Computed values

Crystal & Symmetry & Theory & Result \\
\hline
NbTaNa2O6 & No. 146 & DFT-PBE & lattice parameter a 5.382 angstrom; lattice constant c 15.92 angstrom; crystal density 5.187 g/cm3; average nearest-neighbor distance 2.010 angstrom; distance from sodium to the closest atom in its first coordination shell 2.384 angstrom; longest Na–X distance (X = first-shell neighbor) 2.527 angstrom \\
Pt2CoMnO6 & No. 65 & PBE+U & lattice parameter a 7.142 angstrom; lattice constant b 10.13 angstrom; lattice constant c 3.203 angstrom \\
PdAuBi8 & C222 & DFT-PBEsol & lattice parameter a 6.638 angstrom; lattice constant b 12.68 angstrom; lattice constant c 6.718 angstrom; crystal density 11.61 g/cm3; average nearest-neighbor distance 2.915 angstrom; distance from bismuth to the closest atom in its first coordination shell 2.880 angstrom \\
NiLaSr2O5 & No. 36 & PBE+U & lattice parameter a 7.762 angstrom; lattice constant b 13.26 angstrom; lattice constant c 5.864 angstrom \\